DFT results

| compound | space group | case | method | remark | lowest eigenvalue of the saddle-point elastic dipole tensor relative to the orientation-averaged ground state (positive for lattice expansion) [eV] | ΔP<sub>2</sub> (ΔP<sub>1</sub> ≤ ΔP<sub>2</sub> ≤ ΔP<sub>3</sub>), principal values of the saddle-point elastic dipole minus the orientation-averaged ground-state dipole, positive = expansive [eV] | maximum eigenvalue of the elastic dipole difference P<sub>saddle</sub> − ⟨P<sub>gs</sub>⟩, with ⟨ ⟩ the average over orientations (positive = expansive) [eV] |
|---|---|---|---|---|---|---|---|
| BN | F-43m | migration of the Sb interstitial, path: the lowest for long-range travel, charge +3 | HSE06 | depends on the cell's size; a rival form or path lies close; not checked against measurements | -10.6 | 8.8 | 48.5 |
| α-quartz GeO<sub>2</sub> | P3<sub>1</sub>21 | migration of the La interstitial, path: the lowest for long-range travel along one line, charge +3 | PBEsol | a rival form or path lies close; depends on the cell's size; not checked against measurements | -8.9 | -1.1 | 6.9 |
| CaF2 | Fm-3m | Co migration by the interstitial mechanism, path: the lowest for long-range travel, charge +1 | HSE06 | the supercell may bias an open shell's anisotropy; not checked against measurements | 1.0 | 8.6 | 14.3 |
| C-type Sc<sub>2</sub>O<sub>3</sub> | - | migration of the Sn interstitial, path: the lowest for long-range travel, charge +4 | PBEsol | a rival form or path lies close; not checked against measurements | 4.8 | 10.7 | 15.0 |
| GaAs | - | migration of the Zn interstitial, path: the lowest for long-range travel, charge 0 | PBEsol | a rival form or path lies close; the same calculation in r2SCAN missed its lab check | -1.5 | -1.1 | 3.3 |
| wurtzite BeO | - | migration of the Pd interstitial, path: the lowest for long-range travel within one plane, charge 0 | r2SCAN | not checked against measurements | -3.1 | 3.0 | 6.2 |
| zinc-blende ZnS | F-43m | migration of the Ru interstitial, path: the lowest for long-range travel, charge 0 | HSE06 | not checked against measurements | 0.1 | 4.9 | 7.6 |
| cubic Y<sub>2</sub>O<sub>3</sub> | Ia-3 | migration of the Ca interstitial, path: the lowest for long-range travel, charge +2 | r2SCAN | not checked against measurements | -5.0 | 4.9 | 15.6 |